r²SCAN gives Rh$_2$MgY$_3$ (space group #72) an ε$_2$ at 0.5 eV excluding the intraband (Drude) term of 38, an ε$_2$ at 0.75 eV excluding the intraband (Drude) term of 32, an ε$_2$ at 1 eV excluding the intraband (Drude) term of 34, an ε$_2$ at 1.25 eV excluding the intraband (Drude) term of 33, an ε$_2$ at 1.5 eV excluding the intraband (Drude) term of 28 and an ε$_2$ at 2 eV excluding the intraband (Drude) term of 16.
r²SCAN predicts that NbTi$_2$C (space group #166) has an ε$_2$ at 0.5 eV excluding the intraband (Drude) term of 58, an ε$_2$ at 0.75 eV excluding the intraband (Drude) term of 48, an ε$_2$ at 1 eV excluding the intraband (Drude) term of 26, an ε$_2$ at 1.25 eV excluding the intraband (Drude) term of 26, an ε$_2$ at 1.5 eV excluding the intraband (Drude) term of 23 and an ε$_2$ at 2 eV excluding the intraband (Drude) term of 16.
r²SCAN gives ScNi4Ag (space group F-43m) an ε$_2$ at 3 eV excluding the intraband (Drude) term of 10 and an ε$_2$ at 5 eV excluding the intraband (Drude) term of 7.9.
r²SCAN predicts that Al$_4$ZnPd$_3$La$_2$ (space group #115) has an ε$_2$ at 0.5 eV excluding the intraband (Drude) term of 95, an ε$_2$ at 0.75 eV excluding the intraband (Drude) term of 43, an ε$_2$ at 1 eV excluding the intraband (Drude) term of 33, an ε$_2$ at 1.25 eV excluding the intraband (Drude) term of 25, an ε$_2$ at 1.5 eV excluding the intraband (Drude) term of 20 and an ε$_2$ at 2 eV excluding the intraband (Drude) term of 13.